First-principles data

## Nb2W2Mo3 [C2/m, No. 12]
r²SCAN results
bulk modulus: 256 GPa

## CsLi2(SH)3 [P21/m, No. 11]
r²SCAN results
nearest neighbours (H–S): 1.34 Å
nearest neighbours (Li–S): 2.42 Å
nearest neighbours (Cs–S): 3.57 Å

## Tl4La3PuS8 [R-3m]
r2SCAN+rVV10 results
nearest neighbours (Pu–S): 2.82 Å
nearest neighbours (La–S): 2.88 Å
nearest neighbours (Tl–S): 3.24 Å

## Zr6Pt2P [P-62m, No. 189]
r²SCAN results
interband ε2 (0.5 eV): 128
interband ε2 (0.75 eV): 69
interband ε2 (1 eV): 45
interband ε2 (1.25 eV): 34
interband ε2 (1.5 eV): 33
interband ε2 (2 eV): 19